Computed values

Calculations on ordered CaAu2Ga0.5Al1.5 [P-4m2] with DFT (r2SCAN) yield a plasma frequency of 5.29 eV, a root-mean-square Fermi velocity of 7.57 ×10⁵ m/s, a resistivity–mean free path product (ρλ) of 13.7 ×10⁻¹⁶ Ω m², a minimum plasma frequency of 2.97 eV, a max. plasma freq. of 6.13 eV and a best-axis ρλ of 10.3 ×10⁻¹⁶ Ω m².